Calculated properties

| Crystal | Space group | System | Functional | Remark | Result |
|---|---|---|---|---|---|
| Tl | P6_3/mmc | biaxially strained by -1% in the (0001) plane | r²SCAN | doubtful | strain energy 1.045 meV per atom |
| SiO2 | I-4 | biaxially strained by +1.5% in the (110) plane | Tersoff (force field) | - | strain energy 2.109 meV per atom; average of the two in-plane principal stresses (tension taken as positive) 1.372 GPa |
| ordered Hf0.5Zr0.5O2 | P-4m2 | under uniaxial strain of +2.4% in the [001] direction | revPBE | - | strain energy 4.316 meV per atom; uniaxial stress (tension positive) 4.759 GPa |
| cubic BaSnO3 | Pm-3m | +1.5% biaxial strain in the (111) plane | rigid-ion Morse (force field) | - | strain energy 6.047 meV per atom; average of the two in-plane principal stresses (tension taken as positive) 4.496 GPa |
| CdAl2HfO6 | P-3m1 | biaxially strained by +1.5% in the (0001) plane | GGA-PBEsol | - | strain energy 3.398 meV per atom; average of the two in-plane principal stresses (tension taken as positive) 3.151 GPa |
| MgCdZn2Te4 | Pm | -2.25% biaxial strain in the (001) plane | PET-OMAD-S+D3(BJ) (machine-learned potential) | - | strain energy 6.945 meV per atom; average of the two in-plane principal stresses (tension taken as positive) -1.635 GPa |
| ordered Cd0.5Zn0.5Se0.5Te0.5 | Pmm2 | biaxially strained by +2% in the (001) plane | PET-MAD-S 1.6 (machine-learned potential) | - | strain energy 3.711 meV per atom; average of the two in-plane principal stresses (tension taken as positive) 1.030 GPa |
| ordered In0.5Al0.125Ga0.375P0.75As0.25 | Pm | biaxially strained by -1.6% in the (001) plane | GGA-PBE | - | strain energy 5.607 meV per atom; average of the two in-plane principal stresses (tension taken as positive) -2.313 GPa |
| tetradymite-type Sb2SeTe2 | - | biaxially strained by +1% in the (0001) plane | LDA | - | strain energy 1.398 meV per atom; average of the two in-plane principal stresses (tension taken as positive) 0.780 GPa |
| delta-TiN | - | biaxially strained by +3.6% in the (001) plane | SevenNet-l3i5 (machine-learned potential) | - | strain energy 39.27 meV per atom; average of the two in-plane principal stresses (tension taken as positive) 17.53 GPa |
| CoNi2Cu | P4mm | -3% biaxial strain in the (001) plane | MACE-MPA-0 (machine-learned potential) | - | strain energy 17.29 meV per atom; average of the two in-plane principal stresses (tension taken as positive) -8.822 GPa |
| B2 CuPd | Pm-3m | +2% biaxial strain in the (001) plane | MEAM (force field) | - | strain energy 1.566 meV per atom; average of the two in-plane principal stresses (tension taken as positive) 1.119 GPa |
| Ni2Ge | Pnma | (100) biaxial strain, ε∥ = -3%, ε⊥ = 0 | PET-OMat-S (machine-learned potential) | - | strain energy 30.70 meV per atom; average of the two in-plane principal stresses (tension taken as positive) -14.97 GPa |
| CdZn2HgSe2Te2 | Cmm2 | +4.5% shear strain between [010] and [100] | Stillinger-Weber (force field) | - | strain energy 3.426 meV per atom; τ_shear 0.869 GPa |
| cubic perovskite BaTiO3 | - | under uniaxial strain of +1.5% in the [001] direction | GGA-PBEsol | - | strain energy 2.062 meV per atom; uniaxial stress (tension positive) 3.673 GPa |
| Ta3VO10 | Pm | biaxially strained by +1% in the (001) plane | GGA-PBE | - | strain energy 1.833 meV per atom; average of the two in-plane principal stresses (tension taken as positive) 2.325 GPa |
| ordered Ge0.375Si0.625 | Pmm2 | (001) biaxial strain, ε∥ = +3%, ε⊥ = 0 | GGA-PBEsol | - | strain energy 21.90 meV per atom; average of the two in-plane principal stresses (tension taken as positive) 5.210 GPa |
| LaSiGeTaO8 | I-4m2 | biaxially strained by +0.75% in the (100) plane | GGA-PBE | - | strain energy 1.784 meV per atom; average of the two in-plane principal stresses (tension taken as positive) 2.962 GPa |
| ordered Sn0.375Si0.125Ge0.5 | P3m1 | biaxially strained by -3.6% in the (11-20) plane | optB88-vdW | - | strain energy 25.94 meV per atom; average of the two in-plane principal stresses (tension taken as positive) -4.154 GPa |
| zinc-blende SiGe | F-43m | -0.8% biaxial strain in the (110) plane | PET-MAD-S 1.6 (machine-learned potential) | - | strain energy 1.505 meV per atom; average of the two in-plane principal stresses (tension taken as positive) -1.385 GPa |
| ordered InP0.5As0.5 | I-42d | (100) biaxial strain, ε∥ = +2.4%, ε⊥ = 0 | PET-MAD-S 1.6+D3(BJ) (machine-learned potential) | - | strain energy 12.34 meV per atom; average of the two in-plane principal stresses (tension taken as positive) 2.953 GPa |
| PdPt3Si4 | Amm2 | under uniaxial strain of +2% in the [010] direction | MACE-MPA-0 (machine-learned potential) | - | strain energy 2.085 meV per atom; uniaxial stress (tension positive) 2.338 GPa |
| Ti2Nb2VN5 | I4mm | biaxially strained by -1% in the (100) plane | GGA-PBEsol | doubtful | strain energy 3.374 meV per atom |
| ordered Mg0.25Zn0.75S0.5Se0.5 | P3m1 | under uniaxial strain of -2.25% in the [0001] direction | MACE-MPA-0 (machine-learned potential) | - | strain energy 3.343 meV per atom; uniaxial stress (tension positive) -2.053 GPa |
| ordered In0.25Ga0.75Se0.75S0.25 | P3m1 | biaxially strained by +1% in the (0001) plane | PET-OMat-S+D3(BJ) (machine-learned potential) | - | strain energy 1.580 meV per atom; average of the two in-plane principal stresses (tension taken as positive) 1.002 GPa |
| Nb3AsP2 | C2 | +0.8% biaxial strain in the (100) plane | r²SCAN | - | strain energy 2.265 meV per atom; average of the two in-plane principal stresses (tension taken as positive) 2.684 GPa |
| Zr4Co7Ge6 | Im-3m | biaxially strained by +0.8% in the (001) plane | PET-OMat-S (machine-learned potential) | - | strain energy 1.663 meV per atom; average of the two in-plane principal stresses (tension taken as positive) 2.308 GPa |
| LiF | Fm-3m | biaxially strained by +0.5% in the (001) plane | PET-OMAD-S (machine-learned potential) | - | strain energy 0.185 meV per atom; average of the two in-plane principal stresses (tension taken as positive) 0.726 GPa |
| Mg2Cd2Zn3O7 | R3m | biaxially strained by +2.4% in the (0001) plane | SevenNet-0 (machine-learned potential) | - | strain energy 8.547 meV per atom; average of the two in-plane principal stresses (tension taken as positive) 4.104 GPa |
| OsSbSe | P21/c | +2.4% biaxial strain in the (001) plane | CHGNet 0.3.0 (machine-learned potential) | - | strain energy 9.201 meV per atom; average of the two in-plane principal stresses (tension taken as positive) 2.933 GPa |
| SrCu2Sb2 | P4/nmm | (001) biaxial strain, ε∥ = +1%, ε⊥ = 0 | PET-OMAD-S (machine-learned potential) | - | strain energy 1.912 meV per atom; average of the two in-plane principal stresses (tension taken as positive) 1.373 GPa |
| HfZrS4 | - | sheet, +3% biaxial strain in its plane | SevenNet-l3i5 (machine-learned potential) | - | strain energy 18.64 meV per atom; average in-plane stress (tensile positive) 2.401 N/m |